Task: estimate the PBE0-D3(BJ) result for gaseous SbCl3(C2H4).
Answer: Sb-Cl distance (centre to ligand) 2.348 Å, shortest Sb-C distance (centre to ligand) 3.381 Å, longest Sb-C distance (centre to ligand) 3.434 Å, intrinsic atomic orbital charge on the central Sb 1.08 e and Bader charge on the central Sb 1.61 e